Calculated properties

At the Boltzmann equation in the hybrid HSE06 level, Ba6Gd2Te3O18 (space group P-3) (temperature: 300) (remark: without scattering by spins) shows a phonon thermal conductivity κ_ph in the direction where it is lowest, from the Boltzmann equation with HSE06 at room temperature of 0.84 W/m·K and a κ_L,max/κ_L,min at room temperature (HSE06, BTE) of 1.34.